r2SCAN gives Ni5PtPd2 (Cmmm) a total magnetic moment per atom of 0.6 Bohr magnetons per atom.
PBEsol gives AlCoMn2Sc2 (C2/m) a total magnetic moment per atom of 0.3 Bohr magnetons per atom.
PBEsol predicts that a (100)-oriented FeLaBaO4 surface (I4mm) (thickness t = 5.6 Å) has a total magnetic moment per atom of 0.5 Bohr magnetons per atom.
r2SCAN predicts that a slab model of the (101) surface of Al5Co4Ru (around 11 Å thick, {510} surface in the parent cubic setting, substitutional Cu on the outermost Al sites) (remark: doubtful) has a total magnetic moment per atom of 0.2 Bohr magnetons per atom.
r²SCAN+rVV10 gives VCo2Ge2 (I4/mmm) a total magnetic moment per atom of 0.6 Bohr magnetons per atom.
HSE06 predicts that a (110)-oriented CuMg4O5 surface (I4/mmm) (thickness t = 8.4 Å) has a total magnetic moment per atom of 0.1 Bohr magnetons per atom.
r2SCAN gives the (11-20) surface of U2SbN2 (P-3m1) (3.8 Å film) a total magnetic moment per atom of 0.6 Bohr magnetons per atom.
r2SCAN predicts that Cr2YbSi2 (I4/mmm) (remark: 4f moments left out) has a total magnetic moment per atom of 0.1 Bohr magnetons per atom.